We ran RPBE on Al at the Σ3 (112)[1-10] coherent twin boundary in bcc Mo (solute coverage 1.37 atoms/nm²) (remark: the same calculation in r2SCAN missed its lab check; the solute's site lies off the boundary plane) and found that its impurity segregation energy at its preferred segregation site, relative to its preferred site in bulk molybdenum (negative if bound) is -0.02 eV.